| formula | case | method | remark | result |
|---|---|---|---|---|
| the reaction Ta(N(CH3)2)2(NH2)* → Ta(HN(CH3)2)(N(CH3)2)(NH)* on N-terminated ε-TaN(10-11) | - | harmonic transition-state theory on rev-vdW-DF2 | this method missed its lab check on barriers | log10 kf(200 °C) in s⁻¹ 3.0; log10 kf(300 °C) in s⁻¹ 4.7; log10 kf(400 °C) in s⁻¹ 5.9; decadic logarithm of the backward rate coefficient in s⁻¹ at 300 °C 3.8 |
| step in which adsorbed CHCHC(O)CHCHC and adsorbed O react to give adsorbed CCHCHC(O)CHC and adsorbed OH on Mo(110) | - | harmonic transition-state theory on rev-vdW-DF2 | this method missed its lab check on barriers | log10 of the site-normalized forward rate constant in s⁻¹ at unit coverages, 200 °C -2.9; log10 of the site-normalized forward rate constant in s⁻¹ at unit coverages, 300 °C -0.1; log10 of the site-normalized forward rate constant in s⁻¹ at unit coverages, 400 °C 1.8; log10 of the reverse rate coefficient in s⁻¹ per surface site at 300 °C, for unit coverages of the reacting species 7.7 |
| conversion of C₆H₆* and O* to OH* and cyclic CCHCHCHCHCH* on rhodium (211) | - | harmonic transition-state theory on rev-vdW-DF2 | this method missed its lab check on barriers | log10 of the site-normalized forward rate constant in s⁻¹ at unit coverages, 200 °C 0.9; log10 of the site-normalized forward rate constant in s⁻¹ at unit coverages, 300 °C 3.1; log10 of the site-normalized forward rate constant in s⁻¹ at unit coverages, 400 °C 4.6; log10 of the reverse rate coefficient in s⁻¹ per surface site at 300 °C, for unit coverages of the reacting species 3.3 |
| decomposition of chemisorbed or physisorbed CH₂NH to surface-bound CH₂N and H on Hf/N-terminated HfN(100) | - | harmonic transition-state theory on optB88-vdW//rev-vdW-DF2 | the same calculation in rev-vdW-DF2 missed its lab check on barriers; the program warned about an electronic state | log10 kf(200 °C) in s⁻¹ -1.7; log10 kf(300 °C) in s⁻¹ 0.9; log10 kf(400 °C) in s⁻¹ 2.7; log10 of the reverse rate coefficient in s⁻¹ per surface site at 300 °C, for unit coverages of the reacting species 0.6; common logarithm of the reaction probability per molecule striking the surface from the gas at 300 °C 0.0 |
| the reaction CH3N(CH)CH2CN(CH3)CH3* → CH3N(CH)CH2CN(CH2)CH3* + H* on Co(0001) | - | harmonic transition-state theory on rev-vdW-DF2 | this method missed its lab check on barriers | log10 kf(200 °C) in s⁻¹ 5.4; log10 kf(300 °C) in s⁻¹ 6.7; log10 kf(400 °C) in s⁻¹ 7.7; log10 of the reverse rate coefficient in s⁻¹ per surface site at 300 °C, for unit coverages of the reacting species 5.2 |
| the reaction Ru(Me-amd)2(CO)2* → Ru(CH3NC(CH3)NCH2)(Me-amd)(CO)2* + H* on Ru(0001) precovered with 10.1 H per nm² | 1.59 nm² cell, Me-amd: N,N'-dimethylacetamidinate | harmonic transition-state theory on rev-vdW-DF2 | this method missed its lab check on clean surfaces' barriers; the search may have missed a lower arrangement of the layer; may be too fast, as any rise to the separated fragments isn't counted | log10 kf(200 °C) in s⁻¹ 4.7; log10 kf(300 °C) in s⁻¹ 6.0; log10 kf(400 °C) in s⁻¹ 7.0 |
| reaction TiCl* + H* → Ti* + HCl* on Si-terminated C49-TiSi2(021) (axes a < c < b) | - | harmonic transition-state theory on optB88-vdW//rev-vdW-DF2 | the same calculation in rev-vdW-DF2 missed its lab check on barriers | log10 of the site-normalized forward rate constant in s⁻¹ at unit coverages, 200 °C -13.3; log10 of the site-normalized forward rate constant in s⁻¹ at unit coverages, 300 °C -8.6; log10 of the site-normalized forward rate constant in s⁻¹ at unit coverages, 400 °C -5.4; log10 of the reverse rate coefficient in s⁻¹ per surface site at 300 °C, for unit coverages of the reacting species 11.4 |
| the reaction NH2* + O* → NH* + OH* on Si-terminated tetragonal MoSi2(112) | - | harmonic transition-state theory on RPBE//rev-vdW-DF2 | a much lower path may exist | log10 of the site-normalized forward rate constant in s⁻¹ at unit coverages, 200 °C 1.2; log10 of the site-normalized forward rate constant in s⁻¹ at unit coverages, 300 °C 3.1; log10 of the site-normalized forward rate constant in s⁻¹ at unit coverages, 400 °C 4.4; log10 of the reverse rate coefficient in s⁻¹ per surface site at 300 °C, for unit coverages of the reacting species 3.1 |
| the reaction CH3CHCH* → CH3CCH* + H* on Ir(111) | - | harmonic transition-state theory on rev-vdW-DF2 | this method missed its lab check on barriers | log10 kf(200 °C) in s⁻¹ 10.8; log10 kf(300 °C) in s⁻¹ 11.2; log10 kf(400 °C) in s⁻¹ 11.5; log10 of the reverse rate coefficient in s⁻¹ per surface site at 300 °C, for unit coverages of the reacting species 5.9 |
| CH₃NCH(ads) → CH₃N(ads) + CH(ads) on W(110) | - | harmonic transition-state theory on rev-vdW-DF2 | this method missed its lab check on barriers | log10 kf(200 °C) in s⁻¹ 7.1; log10 kf(300 °C) in s⁻¹ 8.2; log10 kf(400 °C) in s⁻¹ 8.9; log10 of the reverse rate coefficient in s⁻¹ per surface site at 300 °C, for unit coverages of the reacting species -3.7 |
| decomposition of chemisorbed or physisorbed CH₃CHCH₂N(CH₃)CH₃ to surface-bound CH₃N(CH₃)CH₂CHCH₂ and H on Ni/Si-terminated NiSi(111) | - | harmonic transition-state theory on optB88-vdW//rev-vdW-DF2 | the same calculation in rev-vdW-DF2 missed its lab check on barriers | log10 kf(200 °C) in s⁻¹ -3.5; log10 kf(300 °C) in s⁻¹ -0.6; log10 kf(400 °C) in s⁻¹ 1.5; log10 of the reverse rate coefficient in s⁻¹ per surface site at 300 °C, for unit coverages of the reacting species -1.6 |
| CH₃CH₂CHC(ads) → CH₃CHCHC(ads) + H(ads) on TiSi(210) (Si termination, b < c < a setting) | - | harmonic transition-state theory on optB88-vdW//rev-vdW-DF2 | the same calculation in rev-vdW-DF2 missed its lab check on barriers | log10 kf(200 °C) in s⁻¹ 8.9; log10 kf(300 °C) in s⁻¹ 9.5; log10 kf(400 °C) in s⁻¹ 10.0; log10 of the reverse rate coefficient in s⁻¹ per surface site at 300 °C, for unit coverages of the reacting species 9.1 |